{"compound": "NaBaRhH6", "space_group": "F-43m", "method": "r²SCAN", "binding energy of a hydrogen-like donor [meV]": 159.25, "orbital radius of a hydrogen-like donor [Å]": 5.3, "static permittivity that screens a point charge": 9.5}